DFT results

- Ta2WSe2Te4 [#156], neutral tantalum on the tellurium site (site 3 of 4), simulation box of 36 atoms: r²SCAN+rVV10 (remark: doubtful: the result may have an error that comes from the set-up or the analysis) mean outward relaxation of the nearest neighbours around the defect -0.213 Å
- orthorhombic MnAl6, antimony atom occupying an aluminum lattice site (site 1 of 3), sublattice concentration 1/24: r²SCAN density of electronic states g(E) within roughly 0.4 eV on either side of the Fermi level 0.283 states/eV per atom
- CaIrInGa2Al [#51]: r²SCAN+SOC cell volume per atom 19.4 Å^3/atom
- ZrNiAuAl [#164]: SevenNet-0 (machine-learned potential) lowest zone-centre optic mode frequency (negative when imaginary) 65.52 1/cm
- ordered CaSe0.8Te0.2 [#87]: HSE12+SOC calculated Eg 2.92 eV
- (001) ScZrGe surface [#129], 22.5 Å thick: LDA density of electronic states g(E) within roughly 0.2 eV on either side of the Fermi level 0.750 states/eV per atom
- (110) CaYPt2 surface [#123], 9.8 Å thick: MS-PBEl work function 3.00 eV
- Tl2PbZrS4 [C2/c], neutral Li interstitial, 32-atom cell, from the pure elements: MACE-MPA-0 (machine-learned potential) formation energy -0.52 eV
- GdY3Sc4O12 [#6]: PBEsol+SOC largest atomic spin magnetic moment 6.739 Bohr magnetons, maximum magnitude of the site-projected orbital moment 0.017 Bohr magnetons, ΔE_mix vs. Pnma GdScO3 and Pnma YScO3 0.341 meV/atom
- LaPdGaAl [#160]: r²SCAN density of electronic states g(E) within roughly 0.4 eV on either side of the Fermi level 0.645 states/eV per atom
- Ca6Zn5Ga [#12], magnesium atom occupying a zinc lattice site (site 2 of 3), sublattice concentration 1/15: r²SCAN density of electronic states g(E) within roughly 0.4 eV on either side of the Fermi level 0.574 states/eV per atom
- ordered ZnGe0.5Si0.5N2 [#6]: r²SCAN+D3(BJ) calculated widest gap in the density of states around EF 1.194 eV, calculated HOMO-LUMO gap 1.194 eV